{"compound": "Ni₂CoW₂Si₄", "space_group": "Imm2", "method": "PBEsol", "heat of formation [eV per atom]": -0.12}
{"compound": "Ag₂SrSbAs", "space_group": "P4/nmm", "method": "PET-MAD-S 1.6 (machine-learned potential)", "heat of formation [eV per atom]": -0.46}